Calculated properties

the gas-phase dissociative electron attachment e⁻ + MoSF2 → MoSF + F⁻; r2SCAN-D4//ωB97X-D3(BJ) (remark: not checked against measurements); reaction threshold energy from thermochemistry at 0 K 2.13 eV
gas-phase dissociative electron attachment e⁻ + Rh(hfac) → Rh⁻ + hfac, hfac: hexafluoroacetylacetonato; r2SCAN-D4//ωB97X-D3(BJ) (remark: not checked against measurements; a ground state's spin is unsure; an atom's spin-orbit lowering may be too small); reaction threshold energy from thermochemistry at 0 K 2.76 eV
I⁺ fragment ion production via e⁻ + GeI4 → GeI3 + I⁺ + 2e⁻ in the gas phase; B2GP-PLYP-D3(BJ)//ωB97X-D3(BJ) (remark: not checked against measurements); reaction threshold energy from thermochemistry at 0 K 12.60 eV
the gas-phase dissociative ionization e⁻ + InMe(Me-amd) → In(Me-amd)⁺ + CH3 + 2 e⁻, Me-amd: N,N'-dimethylacetamidinato; PBE0-D3(BJ)//ωB97X-D3(BJ) (remark: not checked against measurements); reaction threshold energy from thermochemistry at 0 K 7.79 eV
gas-phase negative ion formation via e⁻ + HfClBr3 → HfBr3⁻ + Cl; PBE0-D3(BJ)//ωB97X-D3(BJ) (remark: not checked against measurements); reaction threshold energy from thermochemistry at 0 K 3.94 eV
gas-phase dissociative ionization e⁻ + SiH(NEt2) → SiH + NEt2⁺ (rearranged) + 2 e⁻; ωB97M-V//ωB97X-D3(BJ) (remark: not checked against measurements); reaction threshold energy from thermochemistry at 0 K 9.14 eV
gas-phase ion-pair formation e⁻ + ZnMe(NHMe) → Zn(NHMe)⁺ + CH3⁻ + e⁻; PBE0-D3(BJ)//ωB97X-D3(BJ) (remark: not checked against measurements; a ground state's spin is unsure); reaction threshold energy from thermochemistry at 0 K 10.84 eV
gas-phase dissociative ionization e⁻ + SiMe2(OSiMe3)2 → (CH3)2SiOSi(CH3)2OSi(CH3)3 + CH3⁺ + 2 e⁻, parent molecule: octamethyltrisiloxane; PBE0-D3(BJ)//ωB97X-D3(BJ) (remark: not checked against measurements); reaction threshold energy from thermochemistry at 0 K 13.84 eV
the gas-phase dissociative electron attachment e⁻ + RuCpCl → RuCl⁻ + Cp; ωB97M-V//ωB97X-D3(BJ) (remark: not checked against measurements); reaction threshold energy from thermochemistry at 0 K 2.99 eV
gas-phase dissociative ionization e⁻ + Ir(Me-amd)(C2H4)2 → Ir(C2H4)2⁺ + Me-amd + 2 e⁻, Me-amd: N,N'-dimethylacetamidinato; ωB97M-V//ωB97X-D3(BJ) (remark: not checked against measurements; a ground state's spin is unsure); reaction threshold energy from thermochemistry at 0 K 11.00 eV
gas-phase negative ion formation via e⁻ + ZrF3(OH) → ZrF2(OH)⁻ + F; PBE0-D3(BJ)//ωB97X-D3(BJ) (remark: not checked against measurements); reaction threshold energy from thermochemistry at 0 K 5.92 eV
e + Ru(CO)3(PF3) → CO + Ru(CO)2(PF3)+ + 2e (dissociative ionization, gas phase); PBE0-D3(BJ)//ωB97X-D3(BJ) (remark: not checked against measurements); reaction threshold energy from thermochemistry at 0 K 9.23 eV
the gas-phase ion-pair formation e⁻ + GaH3 → GaH2⁺ + H⁻ + e⁻; PBE0-D3(BJ)//ωB97X-D3(BJ) (remark: not checked against measurements); reaction threshold energy from thermochemistry at 0 K 9.74 eV
gas-phase dissociative ionization e⁻ + HfH(NMe2) → HfH⁺ + NMe2 + 2 e⁻; ωB97M-V//ωB97X-D3(BJ) (remark: not checked against measurements; the spin-orbit correction may lower a closed shell slightly too much; spin-contaminated); reaction threshold energy from thermochemistry at 0 K 10.79 eV
F⁺ fragment ion production via e⁻ + OsOF → OsO + F⁺ + 2e⁻ in the gas phase; ωB97M-V//ωB97X-D3(BJ) (remark: not checked against measurements; a ground state's spin is unsure; spin-contaminated; lacks the spin-orbit correction); reaction threshold energy from thermochemistry at 0 K 23.19 eV
gas-phase dissociative electron attachment e⁻ + Mo(NtBu)H2 → Mo(NtBu)H + H⁻; ωB97M-V//ωB97X-D3(BJ) (remark: not checked against measurements); reaction threshold energy from thermochemistry at 0 K 2.08 eV